{"compound": "MgZn2SSe2", "space_group": "Cmc21", "method": "TM", "theoretical band gap [eV]": 2.30}